Computed values

crystal  space group  theory  remark  hole mass (harmonic mean over directions) [m_e]
lithium cesium molybdate  P6_3, hexagonal  TASK  doubtful  6.059
YRhZn3Cd  R3m, rhombohedral  r2SCAN meta-GGA  doubtful: the gap is so narrow that the bands may be inverted  0.130
HfTi2SiO8  Cmm2, orthorhombic  DFT (PBEsol)  -  2.235
RbIrTe2  R-3m, rhombohedral  WC  -  1.040